Simulation summary

bare (0001) face of ruthenium, reaction Ru(tmm)(CO)3 → Ru(tmm)(CO)2* + CO* (Ru(tmm)(CO)3 = tricarbonyl(trimethylenemethane)ruthenium) at a full inhibitor layer of acetone (bound by acetone → C3H5O* + ½ H2; 4.4 per nm²), less one molecule per cell,, in-plane cell area 1.57 nm², pressure of the gas 10 Pa | transition-state theory on rev-vdW-DF2//r2SCAN+rVV10 (remark: not checked against measurements; a lower path may exist; from a constrained structure, not a true saddle; the inhibitors move aside, over an unknown barrier; the rate leaves out the wait in a deeper state, so may be far too fast; the top may be a constrained point on the way into the layer; with estimated vibrations) | log10(k/s⁻¹) from the adsorbed state at 250 °C: 5.1
non-crystalline HfO₂ with 6.7 surface OH groups per square nanometer, reaction C6H9* + H2O → BuCCH + OH* at a full inhibitor layer of 1-hexyne (bound by BuCCH + OH* → C6H9* + H2O; 5.0 per nm²), surface cell area 1.19 nm² | r2SCAN+rVV10 (remark: one patch of a glass that a learned potential made; other bonds change too; the reference surface relaxed to a lower form) | QTAIM charge of the reacting Hf atom at the transition state: 2.72 e | QTAIM charge of the reacting C atom at the transition state: -0.09 e | QTAIM charge of the reacting O atom at the transition state: -1.23 e | QTAIM charge of the reacting H atom at the transition state: 0.45 e
non-crystalline SiO₂ with 4.1 surface OH groups per square nanometer, reaction O-H* + Ru(EtCp)2 → O-Ru(EtCp)* + EtCpH (Ru(EtCp)2 = bis(ethylcyclopentadienyl)ruthenium) at a full inhibitor layer of phenylphosphonic acid (bound by PhPO3H2 + OH* → PC6H6O3* + H2O; 3.4 per nm²), in-plane cell area 1.45 nm², pressure of the gas 10 Pa | transition-state theory on r2SCAN+rVV10 (remark: not checked against measurements; a structure isn't fully relaxed; from a constrained structure, not a true saddle; one patch of a glass that a learned potential made; the final products' energy is unknown; the slab has a lower form; with estimated vibrations) | log₁₀ of the net reaction rate per surface site (s⁻¹) at 150 °C, side reactions ignored: -115.5 | log₁₀ of the net reaction rate per surface site (s⁻¹) at 250 °C, side reactions ignored: -94.0 | log₁₀ of the net reaction rate per surface site (s⁻¹) at 350 °C, side reactions ignored: -79.4
bare (111) face of copper, reaction Ru(EtCp)2 → C14H17Ru* + H* (by C-H scission; Ru(EtCp)2 = bis(ethylcyclopentadienyl)ruthenium) at a full inhibitor layer of p-toluidine (bound by toluidine → C7H8N* + ½ H2; 4.0 per nm²), in-plane cell area 1.48 nm², pressure of the gas 10 Pa | transition-state theory on optB88-vdW//r2SCAN+rVV10 (remark: not checked against measurements; with estimated vibrations) | Arrhenius activation energy of the surface reaction starting from the adsorbed state at 250 °C: 2.46 eV | log10(k/s⁻¹) from the adsorbed state at 250 °C: -9.8 | log10 of the backward rate constant (s⁻¹) at 250 °C: 7.8 | decadic logarithm of the reaction probability per incident molecule at 250 °C: -21.3
bare (110) face of tungsten, reaction HfCp(NMe2)3 → C11H22HfN3* + H* (by C-H scission; HfCp(NMe2)3 = (cyclopentadienyl)tris(dimethylamido)hafnium) at a full inhibitor layer of (dimethylamino)dimethyl(octyl)silane (bound by SiMe2(nOct)(NMe2) → SiC11H26N* + CH3*; 1.3 per nm²), less one molecule per cell,, surface cell area 1.48 nm² | optB88-vdW//r2SCAN+rVV10 (remark: not checked against measurements; the inhibitors move aside, over an unknown barrier) | E_TS relative to the separated reactants: -1.14 eV | activation barrier from the adsorbed state: 0.75 eV | change in transition-state energy on inhibition, inhibited minus uninhibited, most favourable site on each surface: 1.38 eV | reaction energy before product desorption, relative to the separated reactants: -2.28 eV
O-terminated TiN(111) with 1 ML O on the sites of the next N layer and H on 1/3 of the O atoms, reaction O-H* + Ru(cymene)(chd) → O-Ru(chd)(cymene·H)* (Ru(cymene)(chd) = (1,3-cyclohexadiene)(p-cymene)ruthenium), surface cell area 0.93 nm² | r2SCAN+rVV10 (remark: not checked against measurements) | reaction energy before product desorption, relative to the separated reactants: -0.18 eV
hydroxylated monoclinic ZrO2(-111), with 4.5 bridging OH per nm², carrying the product of O-H* + MoO2(acac)2 → O-MoO2(acac)* + Hacac, reaction MoO2(acac)* + H2 → MoHO2* + Hacac, 1.33 nm² cell | ωB97M-V//r2SCAN+rVV10 (remark: not checked against measurements) | activation barrier from the adsorbed state: 1.70 eV | E_TS relative to the separated reactants: 1.50 eV | reaction energy before product desorption, relative to the separated reactants: 0.54 eV | overall energy change of reaction from isolated reactants to isolated products: 1.36 eV | gaseous product desorption energy: 0.82 eV
native cobalt oxide, modelled as wurtzite CoO(0001) with 5.7 bridging OH/nm², reaction O-H* + HfCp2Me2 → O-Hf(C5H5)Me2* + CpH (HfCp2Me2 = bis(cyclopentadienyl)dimethylhafnium), surface cell area 1.40 nm² | HSE06-D3(BJ)//r2SCAN+rVV10 (remark: not checked against measurements) | reaction energy before product desorption, relative to the separated reactants: -1.18 eV | overall energy change of reaction from isolated reactants to isolated products: -0.72 eV | gaseous product desorption energy: 0.46 eV
bare (110) face of molybdenum, reaction C3H9Si* + H2 → C3H10Si + H* at a full inhibitor layer of (diethylamino)trimethylsilane (bound by SiMe3(NEt2) → C4H10N* + SiC3H9*; 1.3 per nm²), surface cell area 1.54 nm² | optB88-vdW//r2SCAN+rVV10 (remark: r2SCAN+rVV10 missed its lab check on layers' densities and losses) | overall energy change of reaction from isolated reactants to isolated products: 0.57 eV
bare Mo(110) versus hydroxylated monoclinic ZrO₂(1̄11), with 4.5 bridging OH per nm², initial uptake of bis(acetylacetonato)dioxomolybdenum with no inhibitor, P_prec = 10 Pa | transition-state theory on r2SCAN+rVV10 (no better than guessing on published processes) (remark: this method missed its lab check on sticking probabilities; first steps on ideal surfaces, not a film's selectivity; this approach missed its lab check on selectivity; uptake on Mo(110) may be too high) | lg of the substrate-to-substrate uptake rate ratio, Mo(110) divided by ZrO₂, T = 150 °C: 0.0 | lg of the substrate-to-substrate uptake rate ratio, Mo(110) divided by ZrO₂, T = 250 °C: 0.0 | lg of the substrate-to-substrate uptake rate ratio, Mo(110) divided by ZrO₂, T = 350 °C: 0.0
Si0.5Ge0.5(100), with OH on each dimer's Si and H on its Ge, on alternate sides of the row, reaction O-[C3H9Si]* + Hf(NMe2)4 → O-Hf(NMe2)3* + [C3H9Si]NMe2 (Hf(NMe2)4 = tetrakis(dimethylamido)hafnium) at a full inhibitor layer of (dimethylamino)trimethylsilane (bound by SiMe3(NMe2) + H* → SiC3H9* + C2H7N; 3.3 per nm²), 1.22 nm² cell, gas at 10 Pa | transition-state theory on HSE06-D3(BJ)//r2SCAN+rVV10 (remark: not checked against measurements; from a constrained structure, not a true saddle; one random arrangement of the alloy; the final products' energy is unknown; with estimated vibrations) | log₁₀ of the net reaction rate per surface site (s⁻¹) at 150 °C, side reactions ignored: -40.5 | log₁₀ of the net reaction rate per surface site (s⁻¹) at 250 °C, side reactions ignored: -34.0 | log₁₀ of the net reaction rate per surface site (s⁻¹) at 350 °C, side reactions ignored: -29.6
amorphous Al₂O₃ with adsorbed O-Mo(PhEt)(PhEt·H)* (OH density 7.2 per nm²) from the addition of bis(ethylbenzene)molybdenum to O-H* with no gas-phase byproduct, reaction Mo(PhEt)(PhEt·H)* + H2 → Mo(PhEt·H)(H2)* + PhEt, surface cell area 2.22 nm² | r2SCAN+rVV10 (remark: not checked against measurements; one patch of a glass that a learned potential made; the slab has a lower form) | overall energy change of reaction from isolated reactants to isolated products: 2.18 eV